1. Mg2PbZnS4 in P3m1, on the lattice of Mg2HgZnS4: HSE06 hybrid DFT average electron effective mass 0.63 m_0
2. Na2HgSiS3Se in Cm: DFT (PBEsol) atomic volume 23.0 Å³ per atom
3. Mn2Li3Au3 intermetallic in Pmmm: DFT (PBEsol) (remark: not the ground state) average DOS within approximately ±0.2 eV of the Fermi level 0.523 states/eV per atom, spin polarization near the Fermi level -48.48 %, largest local magnetic moment (spin contribution) 3.853 μB
4. sodium niobium telluride NaNbTe2 in P-6m2: HSE06 hybrid DFT heat of formation -0.76 eV per atom